DFT results

Within RPBE on r²SCAN geometries, the recoil ejection of F from the surface of Si(100)-(2×1), with one H on each dimer atom, then modified (H replaced by F: 1.7 per nm²) (kick along the outward normal to the F atom, which has 1 F-Si bond to the surface and is outermost, 1.18 nm² cell at 0 K) (remark: the same calculation in r2SCAN missed its lab check on differences between elements' cohesive energies) is found to have a frozen-geometry removal energy E_rem of neutral F of 5.59 eV.
The recoil ejection of N from the surface of rearranged form of bare β-Si3N4(0001) (kick 50° from the outward normal at a random open azimuth to the N atom, which has 2 N-Si bonds to the surface and is outermost, 1.50 nm² cell at 0 K) was studied in DFT (r2SCAN) (remark: not checked against measurements), where its frozen-geometry removal energy E_rem of neutral N equals 7.46 eV.
Within DFT (r2SCAN), the recoil ejection of TiF from the surface of initially clean TiN(100) with 5.6 F atoms added per nm² (whole TiF group kicked along the outward surface normal, 5 Ti–N bonds to the surface, group's Ti atom 1.79 Å below the topmost atom, 0.71 nm² cell, 0 K) (remark: not checked against measurements) is found to have a ΔE for removal of neutral TiF to infinity (all atoms frozen) of 8.20 eV.
Within r²SCAN+rVV10 on r²SCAN geometries, the recoil ejection of O from the surface of bare rutile GeO2(110) (topmost O, bonded to 2 Ge atoms of the slab, initial velocity along the outward normal, 1.07 nm² supercell, T = 0 K) (remark: not checked against measurements) is found to have a frozen-geometry removal energy E_rem of neutral O of 6.58 eV.
The recoil ejection of SiF from the surface of α-cristobalite SiO2(101) with 4.9 F per nm² (kick along the outward normal to the group SiF as a whole, which has 3 Si-O bonds to the surface and whose Si lies 1.45 Å below the highest atom, 1.63 nm² cell at 0 K) was studied in PBEsol on r²SCAN geometries (remark: not checked against measurements), where its ΔE for removal of neutral SiF to infinity (all atoms frozen) equals 16.26 eV.
Within r²SCAN+rVV10 on r²SCAN geometries, the recoil ejection of GeH from the surface of Si0.5Ge0.5(100)-(2×1), with one H on each dimer atom (kick along the outward normal to the group GeH as a whole, which has 2 Ge-Ge and 1 Ge-Si bonds to the surface and whose Ge lies 1.45 Å below the highest atom, 1.22 nm² cell at 0 K) (remark: not checked against measurements) is found to have a ΔE for removal of neutral GeH to infinity (all atoms frozen) of 6.19 eV.
The recoil ejection of HfF from the surface of fluorinated monoclinic HfO2(001), with 7.6 bridging F per nm² (kick along the outward normal to the group HfF as a whole with ligands that it shared with its neighbours, which has 4 Hf-O, 1 Hf-F and 1 F-Hf bonds to the surface and whose Hf lies 1.13 Å below the highest atom, 1.06 nm² cell at 0 K) was studied in RPBE on r²SCAN geometries (remark: not checked against measurements), where its ΔE for removal of neutral HfF to infinity (all atoms frozen) equals 18.03 eV.
Within r²SCAN+rVV10 on r²SCAN geometries, the recoil ejection of O from the surface of bare monoclinic ZrO2(-111) (kick along the outward normal to the O atom, which has 3 O-Zr bonds to the surface and lies 0.45 Å below the highest atom, 1.33 nm² cell at 0 K) (remark: not checked against measurements) is found to have a frozen-geometry removal energy E_rem of neutral O of 9.47 eV.
The recoil ejection of C from the surface of bare 4H-SiC(11-20) (topmost C, bonded to 3 Si atoms of the slab, initial velocity along the outward normal, 1.07 nm² supercell, T = 0 K) was studied in DFT (r2SCAN) (remark: not checked against measurements), where its frozen-geometry removal energy E_rem of neutral C equals 9.20 eV.
Within r²SCAN+rVV10 on r²SCAN geometries, the recoil ejection of F from the surface of initially clean W(110) surface with F at a coverage of 3.5 × 10¹⁴ cm⁻² (topmost F, bonded to 2 W atoms of the slab, initial velocity along the outward normal, 0.85 nm² supercell, T = 0 K) (remark: the same calculation in r2SCAN missed its lab check on differences between elements' cohesive energies) is found to have a frozen-geometry removal energy E_rem of neutral F of 5.34 eV.
The recoil ejection of OH from the surface of hydroxylated α-Al2O3(0001), with 15.3 bridging OH per nm² (kick along the outward normal to the group OH as a whole, which has 2 O-Al bonds to the surface and whose O lies 0.86 Å below the highest atom, 1.37 nm² cell at 0 K) was studied in HSE06 on r²SCAN geometries (remark: not checked against measurements), where its ΔE for removal of neutral OH to infinity (all atoms frozen) equals 6.54 eV.
Within r²SCAN+rVV10 on r²SCAN geometries, the recoil ejection of N from the surface of pristine ZrN(100) (topmost N, bonded to 5 Zr atoms of the slab, initial velocity along the outward normal, 0.84 nm² supercell, T = 0 K) (remark: not checked against measurements) is found to have a frozen-geometry removal energy E_rem of neutral N of 8.50 eV.